Q: What does r²SCAN give for triclinic H$_{11}$Ir$_2$Mn$_4$ [#1]?
A: The shear modulus is 34 GPa and the Young's modulus is 88 GPa.

Task: estimate the PBEsol result for TaW2Mn4B4 [I4/mmm].
Answer: shear modulus 149 GPa and Young's modulus 385 GPa

Q: What does r²SCAN give for rhombohedral AgF$_4$In [#166]?
A: The shear modulus is 19 GPa and the Young's modulus is 54 GPa.

Q: What does r²SCAN give for trigonal GaMnRh [#156]?
A: The shear modulus is 48 GPa and the Young's modulus is 130 GPa.